According to MACE-MPA-0 (machine-learned potential), CaY2Pt3 [P4/mmm] has an E_form of -1.13 eV per atom.
At the DFT-PBEsol level, Ta₉SnPb₂ [C2/m] shows an E_form of 0.18 eV per atom.
At the AM05 level, VInF₃ [Pm3̄m] shows an E_form of -1.94 eV per atom.
At the DFT-PBEsol level, Ti₃MoRh₂ [P4/mmm] shows an E_form of -0.61 eV per atom.
According to r²SCAN-L, HfRh [Cmcm] (remark: doubtful: it includes the strain energy of another functional's geometry) has an E_form of -0.85 eV per atom. In the lab, HfRh (phase not stated) shows a formation enthalpy of -191.6 kJ/mol (standard enthalpy, calorimetry at 1400 K, high-temperature mixing calorimetry).
At the r²SCAN+rVV10 level, Hf2CoPtGe2 [P3m1] shows an E_form of -0.76 eV per atom.
At the r²SCAN+rVV10 level, La₂IrAg [P2₁/m] (remark: doubtful: it includes the strain energy of another functional's geometry) shows an E_form of -0.61 eV per atom.
According to LAK, In2Al2AsP3 [P3m1] has an E_form of -0.53 eV per atom.
At the AM05 level, Ti₂MoGa₂ [C2/m] shows an E_form of -0.34 eV per atom.
According to DFT-PBEsol, BeSiP₂ [Pna2₁] has an E_form of -0.38 eV per atom.
According to PET-OMAD-S (machine-learned potential), ordered In₀.₂Ga₀.₈Sb [I4̄] has an E_form of -0.11 eV per atom.
At the DFT-r2SCAN level, Sc₂PdSi₂ [P4/mbm] shows an E_form of -0.97 eV per atom.
At the DFT-r2SCAN level, HfTa₃P₂ [I4mm] shows an E_form of -0.72 eV per atom.
At the rSCAN level, MgHfRuCu [F4̄3m] shows an E_form of -0.26 eV per atom.
At the DFT-r2SCAN level, MgGaAlO₄ [R3m] shows an E_form of -2.76 eV per atom.
At the PET-MAD-S 1.6+D3(BJ) (machine-learned potential) level, ordered Sc₀.₅In₀.₅N [I4₁/amd] shows an E_form of -1.13 eV per atom.
According to MACE-MPA-0 (machine-learned potential), magnesium boron nitride [P4/mmm] has an E_form of -0.86 eV per atom.
According to DFT-PBEsol, Ti₃W₂Si₂C₇ [R3m] has an E_form of 0.08 eV per atom.
At the r²SCAN+rVV10 level, ZrPt2Se4Te2 [P-3m1] shows an E_form of -0.80 eV per atom.
At the DFT (LDA) level, IrNiCu₄ [P4/mmm] shows an E_form of 0.10 eV per atom.
At the MACE-MPA-0 (machine-learned potential) level, NaScCu₂Cl₆ [R3̄] shows an E_form of -1.48 eV per atom.
According to DFT-PBEsol, AuCu [Pm-3m] has an E_form of -0.05 eV per atom. In the lab, AuCu (phase not stated) shows a formation enthalpy of -4.46 kcal/mol (298.15 K).
At the WC level, rhombohedral BiAlO3 [R3c] shows an E_form of -2.15 eV per atom.
According to vdW-DF3-opt1, SrTlClBr2 [P21/m] has an E_form of -1.95 eV per atom.
According to PET-OMat-S (machine-learned potential), ordered Ga₀.₅Al₀.₅As₀.₂₅Sb₀.₇₅ [R3m] has an E_form of -0.18 eV per atom.
At the optB88-vdW level, ZrRuNiGa [F4̄3m] shows an E_form of -0.50 eV per atom.
At the DFT-PBEsol level, BaPdO3 [P6322] shows an E_form of -1.52 eV per atom.
At the rev-vdW-DF2 level, Ti₃Pt₃GeSi₂ [Imm2] shows an E_form of -0.91 eV per atom.
At the SevenNet-l3i5+D3(BJ) (machine-learned potential) level, BaGeAs2O8 [C2/m] shows an E_form of -1.75 eV per atom.
According to DFT-HSE06, BeHgS2 [I-42d] (remark: doubtful: it includes the strain energy of another functional's geometry) has an E_form of -0.66 eV per atom.
At the DFT-PBEsol level, CoPt2Si6 [P-3m1] shows an E_form of -0.54 eV per atom.
At the HSE06+D3(BJ) level, IrClBr₃ [Cc] shows an E_form of -0.48 eV per atom.